{"formula": "In4GaN4Sb", "sg": "#160", "xc": "r2SCAN+D3(BJ)", "remark": "doubtful", "DOS near EF (about ±0.2 eV) [states/eV per atom]": 0.113}